{"formula": "baddeleyite (ZrO2)", "case": "v_O–v_Zr center, charge -1, spin 1/2, on the O site with 3 Zr at a mean 2.09 Å, about C1 symmetry, nucleus: Zr with 7 O at 2.06 to 2.26 Å, 2.22 Å from the atom with the most spin", "xc": "r2SCAN on HSE06 geometries", "remark": "this charge is never the stable one; the isotropic part is numerically unsure by about 3 MHz; the isotropic part lacks core polarization; in a test radical the isotropic part was over 25% off the all-electron value", "isotropic hyperfine parameter a for zirconium-91 [MHz]": 10.8}
{"formula": "HfZrO4", "sg": "Pc", "case": "N_O–v_O center, polar orthorhombic phase, Hf and Zr in alternate (001) planes, charge 0, spin 1/2, on the O site with 1 Hf and 2 Zr at a mean 2.11 Å and the O site with 2 Hf and 2 Zr at a mean 2.19 Å, about C1 symmetry, nucleus: Zr with 6 O at 2.10 to 2.22 Å, with the most spin", "xc": "PBEsol on HSE06 geometries", "remark": "the isotropic part is numerically unsure by about 3 MHz; the isotropic part lacks core polarization", "isotropic hyperfine parameter a for zirconium-91 [MHz]": -139}